First-principles data

DFT (PBEsol) gives YNiLi (Pmma) (remark: without LO-TO splitting) a highest zone-center phonon frequency of 370 cm-1.

MACE-MPA-0 (machine-learned potential) gives YInOS₂ (P4/nmm) (remark: without LO-TO splitting) a highest zone-center phonon frequency of 531 cm-1.

SevenNet-l3i5 (machine-learned potential) gives BaPbSn₂O₆ (Amm2) (remark: without LO-TO splitting) a highest zone-center phonon frequency of 671 cm-1.

DFT (PBEsol) predicts that Mg₃Y₃ZnSi₂ (P-62m) (remark: without LO-TO splitting) has a highest zone-center phonon frequency of 304 cm-1.

PET-OMat-S (machine-learned potential) gives ZrHf3Si3Ge (Pm) (remark: without LO-TO splitting) a highest zone-center phonon frequency of 382 cm-1.

DFT (PBEsol) predicts that AuIn2 (Fm-3m) (remark: without LO-TO splitting) has a highest zone-center phonon frequency of 121 cm-1.

MACE-MPA-0 (machine-learned potential) gives Ba₂CoPO₆ (Fm-3m) (remark: without LO-TO splitting) a highest zone-center phonon frequency of 619 cm-1.

PET-OMat-S (machine-learned potential) gives Ba₂Zn₇Ga (P-4m2) (remark: without LO-TO splitting) a highest zone-center phonon frequency of 158 cm-1.

PET-OMAD-S (machine-learned potential) predicts that Lu₅Sb₃S (P6₃/mcm) (remark: without LO-TO splitting) has a highest zone-center phonon frequency of 340 cm-1.

DFT (PBEsol) predicts that Hf2CSe (P63/mmc) (remark: without LO-TO splitting) has a highest zone-center phonon frequency of 600 cm-1.

rVV10 predicts that ZrV₄Se₁₀ (P-3m1) (remark: without LO-TO splitting) has a highest zone-center phonon frequency of 283 cm-1.

MACE-MPA-0 (machine-learned potential) gives Hf2FeGe (Cmcm) (remark: without LO-TO splitting) a highest zone-center phonon frequency of 190 cm-1.